Simulation summary

Task: estimate the r²SCAN result for Sc2IrPd (No. 123).
Answer: lowest optical phonon frequency at Γ (imaginary shown as negative) 90.53 cm-1

Task: estimate the HSE06 result for Ag2CO3 (P21/m) (-1.5% biaxial strain in the (010) plane) (remark: doubtful: it relaxed to a cell whose proportions differ from the given one's by over 8%).
Answer: lowest optical phonon frequency at Γ (imaginary shown as negative) 20.77 cm-1

Q: What does PBEsol give for Cs4TlF5 (I4)?
A: The lowest optical phonon frequency at Γ (imaginary shown as negative) is 29.96 cm-1, the mean clamped-ion dielectric constant is 2.688, the orientationally averaged refractive index in the long-wavelength limit is 1.639 and the optical birefringence (extraordinary minus ordinary) is 0.000.

Q: What does PET-OMat-S (machine-learned potential) give for ordered Ta0.5Nb0.5Pt2Al3 (No. 139)?
A: The lowest optical phonon frequency at Γ (imaginary shown as negative) is 56.98 cm-1.

Task: estimate the r²SCAN result for Hf5Ga2C3 (No. 166) (P = 8 GPa).
Answer: lowest optical phonon frequency at Γ (imaginary shown as negative) 52.97 cm-1

Q: What does SG4 give for TiRh2In (Fm-3m) (on the lattice of MgRh2In)?
A: The lowest optical phonon frequency at Γ (imaginary shown as negative) is 142.2 cm-1.

Task: estimate the r²SCAN result for Ba2SrW2O9 (No. 166) (shear strain of +2.25% between the [1-100] and [0001] directions).
Answer: lowest optical phonon frequency at Γ (imaginary shown as negative) -31.28 cm-1, mean clamped-ion dielectric constant 4.450 and orientationally averaged refractive index in the long-wavelength limit 2.110

Task: estimate the PET-OMat-S (machine-learned potential) result for TaPt8 (I4/mmm).
Answer: lowest optical phonon frequency at Γ (imaginary shown as negative) 89.63 cm-1

Task: estimate the r²SCAN result for CdSc2S4 (P-42m).
Answer: lowest optical phonon frequency at Γ (imaginary shown as negative) 70.42 cm-1, mean clamped-ion dielectric constant 4.896, orientationally averaged refractive index in the long-wavelength limit 2.213 and optical birefringence (extraordinary minus ordinary) -0.063

Task: estimate the LDA result for CrB-type ScSi (No. 63) (-2% [010] uniaxial strain).
Answer: lowest optical phonon frequency at Γ (imaginary shown as negative) 196.0 cm-1

Task: estimate the HSE06 result for LiSc2NbO6 (R3) (+4.5% biaxial strain in the (0001) plane, other dimensions held).
Answer: lowest optical phonon frequency at Γ (imaginary shown as negative) 141.3 cm-1

Q: What does MACE-MPA-0 (machine-learned potential) give for Na2OsZnC6N6 (No. 225)?
A: The lowest optical phonon frequency at Γ (imaginary shown as negative) is -70.37 cm-1.

Q: What does PBEsol give for Sc2S2Te (Immm)?
A: The lowest optical phonon frequency at Γ (imaginary shown as negative) is 48.80 cm-1.

Task: estimate the r²SCAN result for Pd5Ge7 (I4mm).
Answer: lowest optical phonon frequency at Γ (imaginary shown as negative) 55.16 cm-1

Q: What does PBEsol give for ScTa3Ag4 (No. 107)?
A: The lowest optical phonon frequency at Γ (imaginary shown as negative) is 65.54 cm-1.

Q: What does PET-OMat-S (machine-learned potential) give for CrIr3 (Pm-3m)?
A: The lowest optical phonon frequency at Γ (imaginary shown as negative) is 112.8 cm-1.

Q: What does PBEsol give for MgZn2S2Se (No. 119)?
A: The lowest optical phonon frequency at Γ (imaginary shown as negative) is 70.12 cm-1, the mean clamped-ion dielectric constant is 5.705 and the orientationally averaged refractive index in the long-wavelength limit is 2.389.

Q: What does r²SCAN give for La3YO6 (No. 156)?
A: The lowest optical phonon frequency at Γ (imaginary shown as negative) is 65.19 cm-1.

Task: estimate the PBEsol result for C40 VSi2 (No. 180).
Answer: lowest optical phonon frequency at Γ (imaginary shown as negative) 156.7 cm-1

Task: estimate the PBEsol result for TiNb2Mo3 (No. 123).
Answer: lowest optical phonon frequency at Γ (imaginary shown as negative) 64.47 cm-1, phonon resistivity ρph perpendicular to c at T = 300 K 11.12 μΩ cm, phonon-induced electrical resistivity in the c direction at 300 K 13.19 μΩ cm, λe-ph 0.629 and conduction-electron mean free path at 300 K 5.791 nm

Task: estimate the r²SCAN result for Sc5Co4Ni (P4/mmm) (+1.6% uniaxial strain along [100]).
Answer: lowest optical phonon frequency at Γ (imaginary shown as negative) 64.45 cm-1

Task: estimate the WC result for γ′-NbCo3.
Answer: lowest optical phonon frequency at Γ (imaginary shown as negative) 190.8 cm-1

Q: What does PBEsol give for Nb4SiC2Sb (No. 187)?
A: The lowest optical phonon frequency at Γ (imaginary shown as negative) is 95.82 cm-1, the phonon resistivity ρph perpendicular to c at T = 300 K is 26.53 μΩ cm, the phonon-induced electrical resistivity in the c direction at 300 K is 30.82 μΩ cm, the λe-ph is 0.530 and the conduction-electron mean free path at 300 K is 5.029 nm.

Task: estimate the LDA result for VF5 (No. 9) (P = 2 GPa).
Answer: lowest optical phonon frequency at Γ (imaginary shown as negative) 14.23 cm-1

Q: What does r²SCAN give for AgScSnO4 (No. 82)?
A: The lowest optical phonon frequency at Γ (imaginary shown as negative) is 53.39 cm-1, the mean clamped-ion dielectric constant is 3.413 and the orientationally averaged refractive index in the long-wavelength limit is 1.847.

Q: What does r²SCAN+D3(BJ) give for Sr2CdCl6 (P-31m) (at 1.5 GPa)?
A: The lowest optical phonon frequency at Γ (imaginary shown as negative) is -48.38 cm-1.

Task: estimate the r²SCAN result for K2CaZn2Te4 (No. 12) (with the lattice vectors of K2CaCd2Te4).
Answer: lowest optical phonon frequency at Γ (imaginary shown as negative) 44.06 cm-1, mean clamped-ion dielectric constant 5.256 and orientationally averaged refractive index in the long-wavelength limit 2.292

Task: estimate the PBEsol result for LaTi2CoIr (Cmcm).
Answer: lowest optical phonon frequency at Γ (imaginary shown as negative) 78.62 cm-1

Task: estimate the rVV10 result for HfVS2Te2 (P-6m2).
Answer: lowest optical phonon frequency at Γ (imaginary shown as negative) 20.91 cm-1

Task: estimate the PBEsol result for CoCuPt8 (No. 65).
Answer: lowest optical phonon frequency at Γ (imaginary shown as negative) 62.40 cm-1

Task: estimate the PBEsol result for TlGaS2 (No. 140).
Answer: lowest optical phonon frequency at Γ (imaginary shown as negative) -52.37 cm-1

Task: estimate the r²SCAN result for TiAgGa2 (No. 123) (with the lattice vectors of ZrAgGa2).
Answer: lowest optical phonon frequency at Γ (imaginary shown as negative) 84.99 cm-1